{"compound": "In0.375Ga0.625As0.8125Sb0.1875/AlAs0.25Sb0.75 on InP(001)", "method": "HSE06 with spin–orbit coupling", "conduction-band offset (second layer minus the first layer) [eV]": 0.769, "valence-band offset (first layer minus the second layer) [eV]": -0.0108, "calculated band gap of the first layer [eV]": 0.505, "calculated band gap of the second layer [eV]": 1.26}
{"compound": "MgAl₂O₄ (110) on top of RbLaO₂ (10-14)", "method": "r2SCAN+rVV10 with HSE06 band edges", "valence-band offset (film minus the substrate) [eV]": -1.40, "conduction-band offset (film minus the substrate) [eV]": 1.12}
{"compound": "Ti (0001) on Ti₂N (110)", "method": "r2SCAN+rVV10", "work of interfacial separation per unit area [J/m^2]": 4.40, "work of adhesion (limited to the metal's work of cohesion) [J/m^2]": 4.40, "contact angle [°]": 33.8, "separation between the metal and substrate slabs [Å]": 1.52}
{"compound": "MgHg2ZnS4", "space_group": "Pmn21", "method": "r²SCAN", "rigidity modulus [GPa]": 20, "Young's modulus (Y) [GPa]": 54}
{"compound": "Ba–Si (001) interface", "method": "r2SCAN with HSE06 band edges", "remark": "this method failed a lab check: a barrier's change between two nitrides or other such compounds on Si or Ge", "n-type SBH [eV]": 0.0713, "p-type SBH [eV]": 1.05}
{"compound": "FeCoB", "space_group": "I4₁/amd", "method": "r²SCAN", "net magnetic moment μ [μ_B/atom]": 1.29}
{"compound": "trigonal GeO₂ (10-10)/YScO₃ (110) interface", "method": "r2SCAN+rVV10", "closest atomic contact across the interface [Å]": 1.78}
{"compound": "Ba–InAs (001) interface", "method": "r²SCAN", "interfacial energy σ [J/m^2]": -3.28}
{"compound": "Te (10-10)/BeS (110) interface", "method": "r2SCAN+rVV10", "interface separation energy [J/m^2]": 0.217, "closest atomic contact across the interface [Å]": 3.29, "interface dipole barrier [eV]": -0.113}
{"compound": "Sn₀.₁₂₅Ge₀.₈₇₅/Sn₀.₁₂₅Si₀.₈₇₅ heterojunction, coherently strained to (001)-oriented Si₀.₀₃Ge₀.₉₇", "method": "HSE06 with spin–orbit coupling", "conduction-band offset (second layer minus the first layer) [eV]": -0.398, "valence-band offset (first layer minus the second layer) [eV]": 0.667, "calculated band gap of the second layer [eV]": 0.649}
{"compound": "GaP (110)/rhombohedral Ga₂O₃ (01-12) interface", "method": "r2SCAN+rVV10", "interface separation energy [J/m^2]": 0.870, "closest atomic contact across the interface [Å]": 1.67, "interface dipole barrier [eV]": 0.727}
{"compound": "InAs (110)/BaZrN₂ (001) interface", "method": "r2SCAN+rVV10", "interface separation energy [J/m^2]": 0.730, "closest atomic contact across the interface [Å]": 2.18, "interface dipole barrier [eV]": 2.63}